Simulation summary

Compound  Symmetry  System  Theory  Volume [A^3/atom]
MgAuPd2  P4_2/mmc, No. 131  uniaxial [110] strain of +1%  PET-MAD-S 1.6 (machine-learned potential)  16
CoMo5Ti2  Pmmm, No. 47  uniaxial [100] strain of +1%  EAM (force field)  16